First-principles data

formula	space group	case	functional	maximum local spin moment [Bohr magnetons]
CeCl₆Cs₂Na	Fm-3m	-	PBEsol	0.967
K₂IrF₆ (potassium hexafluoroiridate(IV))	P-3m1	-	LDA	0.645
LaMnSbO6	P312	(11-20) surface, 7.7 Å film	PBEsol	2.488
MnPt3O8	-	sheet	EV93	2.908